Calculated properties

Crystal, Space group, System, Functional, Result
Ta3B2, P4/mbm, "Nb substituting for Ta (12-fold site), 1 in 24", r²SCAN, density of states within about 0.4 eV of the Fermi level 0.263 states/eV per atom
AuCu2Zn, No. 123, "neutral gold-on-copper antisite defect, supercell of 32 atoms", HSE, density of states within about 0.4 eV of the Fermi level 0.242 states/eV per atom
Y2Pt3AlSi4, No. 115, "yttrium-site scandium, 1 of 8 replaced", GGA-PBEsol, density of states within about 0.4 eV of the Fermi level 0.283 states/eV per atom
Zr3Au2In, No. 123, "zirconium-site hafnium (next to 4 Au, 4 In and 4 Zr), 1 of 12 replaced", HSE, density of states within about 0.4 eV of the Fermi level 0.714 states/eV per atom
TaWSe3Te, No. 44, -, DFT-LDA, density of states within about 0.4 eV of the Fermi level 0.465 states/eV per atom
SiSn, P1, "N substituting for Sn (next to 2 Si and 2 Sn), 1 in 16", optB88-vdW, density of states within about 0.4 eV of the Fermi level 0.184 states/eV per atom
Cu3Au-type VIr3, -, -, AM05, density of states within about 0.4 eV of the Fermi level 0.672 states/eV per atom
Co3Ni5Ge8, Pm, -, optB86b-vdW, density of states within about 0.4 eV of the Fermi level 0.412 states/eV per atom
Zr3Ta4C7, No. 12, "zirconium-site titanium (site 1 of 2), 1 of 9 replaced", r2SCAN+SOC, density of states within about 0.4 eV of the Fermi level 0.261 states/eV per atom
La4Ni3O8, No. 139, -, optB88-vdW, density of states within about 0.4 eV of the Fermi level 0.292 states/eV per atom
La4InCl5, No. 2, "chlorine-site sulfur (site 2 of 3), 1 of 20 replaced", r²SCAN, density of states within about 0.4 eV of the Fermi level 0.481 states/eV per atom
CaRuB, No. 129, "neutral boron vacancy, supercell of 24 atoms", MVS, density of states within about 0.4 eV of the Fermi level 0.652 states/eV per atom
Y5Ru2Au, No. 69, "gold-site palladium, 1 of 4 replaced", r2SCAN+SOC, density of states within about 0.4 eV of the Fermi level 0.745 states/eV per atom
Sc4Nb4BiAs3, No. 38, -, GGA-PBEsol, density of states within about 0.4 eV of the Fermi level 0.677 states/eV per atom; energy of mixing from ScNbBi and ScNbAs in the I4/mmm structure 38.26 meV/atom
Ru4CoAu4, No. 139, -, GGA-PBEsol, density of states within about 0.4 eV of the Fermi level 1.184 states/eV per atom; spin polarisation near the Fermi level -20.30 %; largest spin moment on one atom 1.940 μB; energy of mixing from Ru4Au5 and Ru4Co5 in the I4/mmm structure 69.55 meV/atom
InNiSn, No. 216, -, r2SCAN+rVV10, density of states within about 0.4 eV of the Fermi level 0.347 states/eV per atom
CuCr5Se8, No. 119, -, GGA-PBEsol, density of states within about 0.4 eV of the Fermi level 0.301 states/eV per atom; spin polarisation near the Fermi level 91.57 %; largest spin moment on one atom 3.195 μB
Y3Cu2Ga7, C2/m, "Zn substituting for Ga (7-fold site), 1 in 21", HSE, density of states within about 0.4 eV of the Fermi level 0.281 states/eV per atom
Ti2InS, R-3m, "Zr substituting for Ti, 1 in 14", HISS, density of states within about 0.4 eV of the Fermi level 0.552 states/eV per atom
epsilon-TiO, -, "titanium-site tantalum (6-fold site), 1 of 18 replaced", r²SCAN, density of states within about 0.4 eV of the Fermi level 0.357 states/eV per atom
WMo8Pt3, No. 10, -, vdW-DF-cx, density of states within about 0.4 eV of the Fermi level 0.851 states/eV per atom
Cu4In3Sn, Pmm2, "Pb substituting for In (site 2 of 3), 1 in 12", OFR2, density of states within about 0.4 eV of the Fermi level 0.324 states/eV per atom
HfAs, No. 160, "hafnium-site zirconium (site 2 of 2), 1 of 14 replaced", HSE, density of states within about 0.4 eV of the Fermi level 0.194 states/eV per atom
YTaN2, No. 62, "yttrium-site titanium, 1 of 8 replaced", HSE, density of states within about 0.4 eV of the Fermi level 0.157 states/eV per atom